Computed values

When N on the O site (N_O) in indium gallium zinc oxide (space group R3m, no. 160) (ordered structure, O site coordinated by 3 Ga and 1 Zn, neutral charge state, 1 unpaired electron) is calculated with HSE06, the N-Ga bond length (3 nearest Ga atoms) is 1.93 Å, the harmonic nitrogen–gallium stretch constant for the 3 closest gallium atoms is 9.7 eV/Å², the minimum nitrogen–zinc separation r_min is 2.57 Å and the bond-stretching force constant k between N and its nearest Zn neighbor is -0.6 eV/Å².
When an In atom (bonded to 5 O at 2.05 to 2.26 Å) (the lower in coupling of 2 such) in amorphous In-Ga-Zn oxide (In:Ga:Zn = 2:1:1) (defect-free, quenched sample 3) is calculated with HSE06 on r2SCAN geometries (remark: such values missed their lab check, which had only other elements; a learned potential made the glass), the ¹¹⁵In C_Q is 181 MHz.
When the W(CO)3(NH3)⁻ + CO⁺ ion-pair channel of gas-phase W(CO)4(NH3) under electron impact is calculated with ωB97M-V//ωB97X-D3(BJ) (remark: not checked against measurements), the thermochemical reaction threshold ΔE(0 K) is 15.08 eV.
We ran optB88-vdW//rev-vdW-DF2 on the surface reaction CF3C(O)CO_ads → CF3CO_ads + CO_ads over Rh(211) (remark: not checked against measurements) and found that its reaction energy with each species adsorbed separately is -1.07 eV.
When HfO2 in the orthorhombic Pbcn structure with 18.8% Al on the cation sublattice and 4.69% charge-compensating vacancies on the O sublattice (fully relaxed Hf26Al6O61 supercell, one special quasi-random structure) is calculated with r²SCAN (remark: not checked against measurements; the polar phase is strongly distorted), the ΔE relative to the polar Pca2_1 phase is -32.4 meV per formula unit.
We ran LAK ΔSCF on r2SCAN geometries on an O atom (neighbours Zn at 1.97 Å (which has 3 O), In at 2.10 Å (5 O), In at 2.21 Å (6 O), Zn at 2.23 Å (4 O); 2.64 Å from the defect) at an O vacancy holding one H (charge +1; as H on metal; the missing O was bonded to 4 Zn; nearest metals Zn at 1.7 Å, Zn at 2.0 Å, Zn at 2.4 Å, Zn at 2.6 Å and Zn at 3.4 Å) in In-Zn-O in the amorphous phase (In:Zn at. ratio 1:3) (remark: not checked against measurements; a learned potential made the glass; includes a lasting rearrangement of the glass; without the cell's charged background, about 0.2 eV higher per unit of positive charge) and found that its ΔE_B(O 1s) with respect to the pristine-film O average is 0.15 eV.
We ran ωB97X-D3(BJ) on gaseous Ta(NEt)H3⁺ (doublet, cation of: (ethylimido)trihydridotantalum) and found that its ZPE is 2.412 eV.
We ran ωB97M-V/SMD//B3LYP-D4 on the third transition state in the aqueous cleavage of the Si-C bond of SiF3-CH3 (a cluster model of a low-k organosilicate) by HF2⁻ (2 further explicit waters, etchant at 1 mol/L, associative path; at this point: Si-C breaks and H transfer) and found that its Wiberg bond order (WBO) of the silicon–carbon bond to the leaving group is 0.40, its IAO charge on the central Si atom is 1.97 e and its IAO partial charge of the leaving carbon atom is -0.95 e.
We ran HSE06 on Y on Si's site in β-Si3N4 (space group P63/m) (charge -2, spin 1/2, about Cs symmetry, nucleus: Si with 4 N at 1.72 to 1.73 Å, 7.39 Å from the atom with the most spin) (remark: this charge is never the stable one) and found that its Voronoi atomic spin population ρ is 0.003 electrons, its s contribution to the site's PAW-sphere spin magnetisation is 0.001 electrons and its spin-up minus spin-down p occupation in the atom's PAW sphere is 0.001 electrons.
When subsurface interstitial O under the Ru(0001) surface (1.7 O atoms/nm², most stable site 2.15 to 4.3 Å deep) is calculated with rev-vdW-DF2, the largest shift in a host atom's position is 0.36 Å and the host-lattice strain energy is 2.27 eV.
When interstitial C at the 31° (-5 -3 4)/(-3 2 1) asymmetric grain boundary in θ-CuAl2 (site no. 50 of 95 in order of increasing energy from a machine-learning potential, 0.91 solutes per nm²) is calculated with LAK + Landauer transport (remark: the same calculation in r2SCAN missed its lab check on pure metals' clean boundaries), the additional specific resistance due to the solute is 0.126 fΩ m², the Sharvin-corrected specific resistance is 1.16 fΩ m², the ⟨R⟩ for electrons impinging from the (-5 -3 4) grain is 52.6 %, the ⟨R⟩ for electrons impinging from the (-3 2 1) grain is 51.1 % and the area-normalized Landauer conductance is 0.4472 ×10¹⁵ S/m².
We ran r²SCAN on As on the Hf site (As_Hf) in monoclinic hafnium oxide (space group P2_1/c, no. 14) (overall spin moment 0 μB when the defect charge is -3, 1 μB when it is -4) (remark: one charge is never the lowest (negative U); the same atoms are lower as another defect; a lower electronic state was found; it has rearranged away from the named sites; one vibration describes it poorly; one charge would lose its carrier to a band; such barriers missed their lab check, and real ones can be far lower) and found that its classical barrier to electron trapping by the defect in charge state -3, from configuration-coordinate curves is 1.78 eV.